DFT results

AlTlAgCuS$_4$ in I$\bar{4}$ by r²SCAN → CBM effective mass 0.12 m_e
ordered Mg$_{0.25}$Zn$_{0.75}$S$_{0.25}$Te$_{0.75}$ in Amm2, uniaxial strain ε = +2% along [100] by BLYP (remark: doubtful: the differences between the cells may be largely numerical noise or rounding) → CBM effective mass 0.10 m_e